AM05 run on rhombohedral ScAlO₃ (R3̄c, no. 167), pressure: 10 GPa (remark: doubtful: the differences between the cells may be largely numerical noise or rounding) finished: electron band mass = 2.03 mₑ